Computed values

| Formula | Symmetry | Theory | Remark | Highest Γ-point phonon frequency [1/cm] |
|---|---|---|---|---|
| MgZn₃O₄ | P3m1, no. 156 | r2SCAN | without LO-TO splitting | 604 |
| CaZnO₂ | P3m1, no. 156 | LDA | without LO-TO splitting | 542 |
| GaB3As3Sb | Pmm2 | PBEsol | without LO-TO splitting | 647 |
| Ga₅As₄Sb | Cm, no. 8 | GFN1-xTB (tight binding) | without LO-TO splitting | 226 |